DFT results

Calculations on zinc blende beryllium telluride (+2% [111] uniaxial strain) with GW (G₀W₀@PBE) yield a calculated bandgap of 2.70 eV. Measurements on unstrained BeTe (F-43m) find a band gap of 2.8 eV (indirect). With r2SCAN+D3(BJ), we obtain for cubic cadmium sulfide [F-43m, No. 216] a calculated bandgap of 1.57 eV. Experiment gives it a band gap of 2.42 eV (sphalerite, 298 K). Calculations on GaAl$_2$BN$_4$ [I-42m, No. 121] (biaxial ε$_∥$ = +1.6%, (100) plane) with rVV10 yield a calculated bandgap of 3.19 eV. With RPBE, we obtain for B2NP [P3m1] a calculated bandgap of 0.59 eV.